Simulation summary

formula & symmetry & method & result \\
\hline
C$_{14}$H$_{8}$N$_{2}$O$_{4}$ & Pc & r2SCAN+rVV10 & average Bader volume of C 9.3 Å³; average Bader volume of H 5.5 Å³; average Bader volume of O 17.8 Å³; average Bader volume of N 12.7 Å³ \\
VNi$_{2}$Zn & P4/mmm & DFT-r2SCAN & average volume per atom 11.6 Å³/atom \\
HfNbS4 & C2/m & r2SCAN+rVV10 & Drude plasma energy ħΩ_p 3.27 eV; RMS Fermi velocity 4.66 ×10⁵ m/s; figure of merit ρ$_{0λ}$ 22.2 ×10⁻¹⁶ Ω m²; ω$_{p}$,min 1.12 eV; maximum plasma energy ħω_p 4.21 eV; product of resistivity and electron mean free path along the most favourable axis 14.0 ×10⁻¹⁶ Ω m² \\
CsBF4 & Pnma & DFT-r2SCAN & EFG V$_{zz}$ (Cs) -2.86 ×10²¹ V/m²; EFG asymmetry parameter η at the Cs site 0.66; magnitude of the Cs quadrupole coupling constant 0.237 MHz; highest NQR transition frequency for Cs 0.048 MHz; EFG V$_{zz}$ (B) -0.119 ×10²¹ V/m²; EFG asymmetry parameter η at the B site 0.79 \\